{"compound": "orthorhombic Mn6Cr5V", "space_group": "Cmmm, #65", "method": "r²SCAN", "mean Bader basin volume V_Bader of V [Å^3]": 12.2, "mean Bader basin volume V_Bader of Cr [Å^3]": 13.7, "mean Bader basin volume V_Bader of Mn [Å^3]": 14.6}
{"compound": "TiNbZn4", "space_group": "Pmmm", "method": "r²SCAN", "mean Bader basin volume V_Bader of Ti [Å^3]": 11.8, "mean Bader basin volume V_Bader of Nb [Å^3]": 15.9, "mean Bader basin volume V_Bader of Zn [Å^3]": 15.7}
{"compound": "orthorhombic GaNi3La", "space_group": "Imma, #74", "method": "r²SCAN", "mean Bader basin volume V_Bader of La [Å^3]": 22.0, "mean Bader basin volume V_Bader of Ni [Å^3]": 15.2, "mean Bader basin volume V_Bader of Ga [Å^3]": 16.6}
{"compound": "La3Pt4As2", "space_group": "C2/m", "method": "r²SCAN", "mean Bader basin volume V_Bader of La [Å^3]": 20.8, "mean Bader basin volume V_Bader of Pt [Å^3]": 24.6, "mean Bader basin volume V_Bader of As [Å^3]": 21.7}
{"compound": "cubic InAgPdSc", "space_group": "F-43m, #216", "method": "r²SCAN", "mean Bader basin volume V_Bader of Sc [Å^3]": 11.1, "mean Bader basin volume V_Bader of Pd [Å^3]": 22.1, "mean Bader basin volume V_Bader of Ag [Å^3]": 20.5, "mean Bader basin volume V_Bader of In [Å^3]": 19.2}
{"compound": "monoclinic RhOF", "space_group": "P2_1, #4", "method": "r²SCAN", "mean Bader basin volume V_Bader of Rh [Å^3]": 12.6, "mean Bader basin volume V_Bader of O [Å^3]": 11.1, "mean Bader basin volume V_Bader of F [Å^3]": 11.0}
{"compound": "cubic AlMnCrV", "space_group": "F-43m, #216", "method": "r²SCAN", "mean Bader basin volume V_Bader of V [Å^3]": 11.4, "mean Bader basin volume V_Bader of Cr [Å^3]": 14.4, "mean Bader basin volume V_Bader of Mn [Å^3]": 16.1, "mean Bader basin volume V_Bader of Al [Å^3]": 10.4}
{"compound": "monoclinic InPd8Sb2", "space_group": "Cm, #8", "method": "r²SCAN", "mean Bader basin volume V_Bader of Pd [Å^3]": 17.1, "mean Bader basin volume V_Bader of In [Å^3]": 16.1, "mean Bader basin volume V_Bader of Sb [Å^3]": 17.0}
{"compound": "ScAlSi", "space_group": "P-62m", "method": "r²SCAN", "mean Bader basin volume V_Bader of Sc [Å^3]": 11.6, "mean Bader basin volume V_Bader of Al [Å^3]": 10.4, "mean Bader basin volume V_Bader of Si [Å^3]": 29.2}
{"compound": "monoclinic Pu2YNa3S6", "space_group": "C2/m, #12", "method": "r²SCAN", "mean Bader basin volume V_Bader of Na [Å^3]": 9.5, "mean Bader basin volume V_Bader of Y [Å^3]": 14.5, "mean Bader basin volume V_Bader of Pu [Å^3]": 20.4, "mean Bader basin volume V_Bader of S [Å^3]": 33.0}
{"compound": "Sr3BiV3O12", "space_group": "C2/m", "method": "r²SCAN", "mean Bader basin volume V_Bader of Sr [Å^3]": 16.5, "mean Bader basin volume V_Bader of Bi [Å^3]": 17.1, "mean Bader basin volume V_Bader of V [Å^3]": 7.3, "mean Bader basin volume V_Bader of O [Å^3]": 15.0}
{"compound": "monoclinic Ba5P5Br3", "space_group": "C2/m, #12", "method": "r2SCAN+rVV10", "mean Bader basin volume V_Bader of Ba [Å^3]": 28.2, "mean Bader basin volume V_Bader of P [Å^3]": 30.6, "mean Bader basin volume V_Bader of Br [Å^3]": 42.7}
{"compound": "Y3Se2S", "space_group": "Immm", "method": "r²SCAN", "mean Bader basin volume V_Bader of Y [Å^3]": 15.9, "mean Bader basin volume V_Bader of Se [Å^3]": 31.2, "mean Bader basin volume V_Bader of S [Å^3]": 27.8}
{"compound": "trigonal Tc2MnKO8", "space_group": "P-3m1, #164", "method": "r²SCAN", "mean Bader basin volume V_Bader of K [Å^3]": 19.4, "mean Bader basin volume V_Bader of Mn [Å^3]": 9.0, "mean Bader basin volume V_Bader of Tc [Å^3]": 11.8, "mean Bader basin volume V_Bader of O [Å^3]": 17.7}
{"compound": "trigonal PuYBaO6", "space_group": "P-31c, #163", "method": "r2SCAN+U", "mean Bader basin volume V_Bader of Ba [Å^3]": 26.4, "mean Bader basin volume V_Bader of Y [Å^3]": 13.1, "mean Bader basin volume V_Bader of Pu [Å^3]": 13.2, "mean Bader basin volume V_Bader of O [Å^3]": 17.6}
{"compound": "monoclinic Zn6RuLa2", "space_group": "C2/m, #12", "method": "r²SCAN", "mean Bader basin volume V_Bader of La [Å^3]": 22.6, "mean Bader basin volume V_Bader of Ru [Å^3]": 21.6, "mean Bader basin volume V_Bader of Zn [Å^3]": 17.9}
{"compound": "hexagonal SnAlZr4C2", "space_group": "P-6m2, #187", "method": "r²SCAN", "mean Bader basin volume V_Bader of Zr [Å^3]": 14.3, "mean Bader basin volume V_Bader of Al [Å^3]": 26.3, "mean Bader basin volume V_Bader of Sn [Å^3]": 28.6, "mean Bader basin volume V_Bader of C [Å^3]": 14.8}
{"compound": "orthorhombic Al4Ga3Ag", "space_group": "Imm2, #44", "method": "r²SCAN", "mean Bader basin volume V_Bader of Ag [Å^3]": 22.2, "mean Bader basin volume V_Bader of Ga [Å^3]": 20.5, "mean Bader basin volume V_Bader of Al [Å^3]": 13.9}
{"compound": "monoclinic Ce2LiBr8", "space_group": "C2/m, #12", "method": "r2SCAN+rVV10", "mean Bader basin volume V_Bader of Li [Å^3]": 3.8, "mean Bader basin volume V_Bader of Ce [Å^3]": 19.3, "mean Bader basin volume V_Bader of Br [Å^3]": 34.8}
{"compound": "orthorhombic Ce2SrO4", "space_group": "Pnma, #62", "method": "r2SCAN+U", "mean Bader basin volume V_Bader of Sr [Å^3]": 17.2, "mean Bader basin volume V_Bader of Ce [Å^3]": 17.9, "mean Bader basin volume V_Bader of O [Å^3]": 15.3}
{"compound": "monoclinic InCoLa6", "space_group": "C2/m, #12", "method": "r²SCAN", "mean Bader basin volume V_Bader of La [Å^3]": 33.0, "mean Bader basin volume V_Bader of Co [Å^3]": 22.7, "mean Bader basin volume V_Bader of In [Å^3]": 43.5}
{"compound": "Y3Pd4In2", "space_group": "C2/m", "method": "r²SCAN", "mean Bader basin volume V_Bader of Y [Å^3]": 16.3, "mean Bader basin volume V_Bader of Pd [Å^3]": 24.7, "mean Bader basin volume V_Bader of In [Å^3]": 23.0}
{"compound": "orthorhombic AuTi4C2", "space_group": "Cmcm, #63", "method": "r²SCAN", "mean Bader basin volume V_Bader of Ti [Å^3]": 9.9, "mean Bader basin volume V_Bader of Au [Å^3]": 25.8, "mean Bader basin volume V_Bader of C [Å^3]": 14.1}
{"compound": "tetragonal CuPd3Sr2Ge4", "space_group": "P-4m2, #115", "method": "r²SCAN", "mean Bader basin volume V_Bader of Sr [Å^3]": 18.1, "mean Bader basin volume V_Bader of Pd [Å^3]": 21.6, "mean Bader basin volume V_Bader of Cu [Å^3]": 16.0, "mean Bader basin volume V_Bader of Ge [Å^3]": 19.5}